Simulation summary

PET-OMat-S (machine-learned potential) predicts that tetragonal ZnCd$_{2}$HgS$_{4}$ in I$\bar{4}$2m (remark: without LO-TO splitting) has an ω$_{max}$(Γ) of 285 cm^-1. MACE-MPA-0 (machine-learned potential) gives monoclinic Ca$_{2}$Ru$_{3}$O$_{8}$ in C2/m (remark: without LO-TO splitting) an ω$_{max}$(Γ) of 625 cm^-1. SevenNet-0+D3(BJ) (machine-learned potential) predicts that monoclinic C$_{4}$H$_{12}$Br$_{4}$CuN$_{2}$ in C2/c (under 6 GPa pressure) (remark: doubtful: it relaxed to a cell whose proportions differ from the given one's by over 8%; without LO-TO splitting) has an ω$_{max}$(Γ) of 3081 cm^-1. PET-OMAD-S (machine-learned potential) gives AgCuHgHfS4 in I-4 (remark: without LO-TO splitting) an ω$_{max}$(Γ) of 368 cm^-1. optB88-vdW predicts that tetragonal VCuSn$_{2}$ in P4/mmm (remark: not the ground state; doubtful; without LO-TO splitting) has an ω$_{max}$(Γ) of 211 cm^-1. HSE06 predicts that tetragonal Sc$_{2}$NiCu$_{2}$ in I4/mmm (remark: without LO-TO splitting) has an ω$_{max}$(Γ) of 279 cm^-1. MACE-MPA-0 (machine-learned potential) predicts that tetragonal Fe$_{5}$Pt$_{3}$ in I4/mmm (remark: without LO-TO splitting) has an ω$_{max}$(Γ) of 225 cm^-1. MACE-MPA-0 (machine-learned potential) predicts that In5Ga2N7 in R3m (remark: without LO-TO splitting) has an ω$_{max}$(Γ) of 634 cm^-1.